Ag2Ga2SeTe3 [C2], Sb substituting for Te (site 2 of 2), 1 in 12 / HSE06 (remark: doubtful: it includes the strain energy of another functional's geometry) / substitution energy: 1.4 eV
AsLiSSe [Cm], Si substituting for As, 1 in every 8 substituted / LDA (remark: doubtful: it includes the strain energy of another functional's geometry) / substitution energy: -0.4 eV
hafnium telluride (Hf₅Te₄) [I4/m], Ag substituting for Hf (13-fold site), 1 in every 15 substituted / r²SCAN+SOC (remark: doubtful: it includes the strain energy of another functional's geometry) / substitution energy: 1.5 eV
Y₃Cu₇Zn₂ intermetallic [C2/m], Zr substituting for Y (16-fold site), 1 in every 9 substituted / r²SCAN+SOC (remark: doubtful: it includes the strain energy of another functional's geometry) / substitution energy: 0.4 eV